{"compound": "HCHO on MeCp-covered Ir(111) (MeCp coverage 1.9 nm⁻²)", "system": "1.61 nm² cell", "method": "r2SCAN+rVV10//rev-vdW-DF2", "remark": "the same calculation in rev-vdW-DF2 missed its lab check on clean surfaces; an adsorbed state may be short-lived; the clean surface's cell may differ in width", "ΔΔE_ads vs. clean surface (positive = weaker binding) [eV]": 0.11}
{"compound": "H2S on CH3-terminated Si(111), all top-layer Si dangling bonds capped by CH3", "system": "coverage 0.87 per nm², intact", "method": "RPA+rSE@PBEsol//r2SCAN+rVV10", "remark": "not checked against measurements", "energy of adsorption, negative when adsorption is favorable [eV]": -0.12}